Simulation summary

1. rhombohedral MgCN2 in R-3m, #166, -0.5% uniaxial strain along [0001]: LDA strain-induced change in total energy 0.334 meV per atom, uniaxial tensile stress (negative in compression) -1.829 GPa